First-principles data

r2SCAN+rVV10 gives the reaction [S]* + SiH(NMe2)3 → NMe2* + [S]SiH(NMe2)2* (SiH(NMe2)3 = tris(dimethylamino)silane) at a full inhibitor layer of butanethiol (bound by BuSH → C4H9* + S* + ½ H2; 2.7 per nm²) on bare W(110) (1.48 nm² cell) (remark: an unconfirmed saddle) a q_Bader of the reacting W atom at the transition state of 0.46 e, a q_Bader of the reacting S atom at the transition state of -1.00 e, a q_Bader of the reacting Si atom at the transition state of 2.70 e and a q_Bader of the reacting N atom at the transition state of -1.14 e.